Computed values

## monoclinic Ag1 Au2 In3 O6 (space group C2/m)
r²SCAN+rVV10 results
enthalpy of formation: -1.24 eV atom⁻¹